DFT results

Formula  Space group  Case  Method  Remark  Result
GaZnNi4Hf2  P-3m1, #164  -  DFT-r2SCAN  -  mean density of states in a window of roughly ±0.2 eV centred on EF 0.612 states/eV per atom
NiTa5  Cmmm, #65  -  TASK  -  mean density of states in a window of roughly ±0.2 eV centred on EF 0.888 states/eV per atom
Zn2MnSrBaAs2O2  I4mm, #107  -  MS-PBEl  -  mean density of states in a window of roughly ±0.2 eV centred on EF 0.069 states/eV per atom; spin polarization near EF 27.72 %; maximum site-projected spin moment 4.337 μB
RhHf2  I4/mmm, #139  at the lattice parameters of Ti2Rh  rSCAN  -  mean density of states in a window of roughly ±0.2 eV centred on EF 0.498 states/eV per atom; avg. Fermi velocity vF 4.594 10⁵ m/s
AlNiBa2  R3m, #160  -  DFT-PBEsol  -  mean density of states in a window of roughly ±0.2 eV centred on EF 1.074 states/eV per atom; avg. Fermi velocity vF 2.967 10⁵ m/s; C11 20.83 GPa; C12 25.33 GPa; C13 7.32 GPa; C33 19.03 GPa
ordered PbGe0.75Sn0.25  Cmm2, #35  +3% biaxial strain in (100), no Poisson relaxation  AM05  -  mean density of states in a window of roughly ±0.2 eV centred on EF 0.302 states/eV per atom
Pd5SnPb  P4/mmm  on the lattice of Pd5SnGe  DFT-r2SCAN  -  mean density of states in a window of roughly ±0.2 eV centred on EF 0.184 states/eV per atom
SnHgBa  P6_3/mmc, #194  -  DFT-PBEsol  doubtful  mean density of states in a window of roughly ±0.2 eV centred on EF 0.149 states/eV per atom
USn  R-3m  +0.8% uniaxial strain along [0001]  DFT-r2SCAN  -  mean density of states in a window of roughly ±0.2 eV centred on EF 1.283 states/eV per atom; avg. Fermi velocity vF 3.263 10⁵ m/s; spin polarization near EF 63.75 %; maximum site-projected spin moment 2.040 μB; strain energy 0.862 meV per atom; uniaxial normal stress (compression negative) 1.407 GPa
In2Ga3As2Bi3  Imm2, #44  at the lattice parameters of In2Ga3As2Sb3  DFT-r2SCAN  -  mean density of states in a window of roughly ±0.2 eV centred on EF 0.046 states/eV per atom
In2ScS4  R-3m, #166  at the lattice parameters of ScIn2Se4  MGGAC  -  mean density of states in a window of roughly ±0.2 eV centred on EF 0.507 states/eV per atom
ScTiIr2  P4/mmm  on the lattice of ScTiNi2  DFT-PBEsol  -  mean density of states in a window of roughly ±0.2 eV centred on EF 0.781 states/eV per atom; avg. Fermi velocity vF 3.649 10⁵ m/s
GaPdV6  Pm-3, #200  -  AM05  -  mean density of states in a window of roughly ±0.2 eV centred on EF 1.745 states/eV per atom; maximum site-projected spin moment 0.002 μB
Al4Pd2Sc3  P-6, #174  at the lattice parameters of Sc3Pd2In4  DFT-HSE06  -  mean density of states in a window of roughly ±0.2 eV centred on EF 0.265 states/eV per atom
ScCuPb  P-62m  -1.6% biaxial strain in the (10-10) plane  DFT-r2SCAN  -  mean density of states in a window of roughly ±0.2 eV centred on EF 0.170 states/eV per atom; strain energy 5.200 meV per atom; average in-plane stress (tensile positive) -2.480 GPa
Al2W3Ti2Ta  C2, #5  -  revTPSS  -  mean density of states in a window of roughly ±0.2 eV centred on EF 1.089 states/eV per atom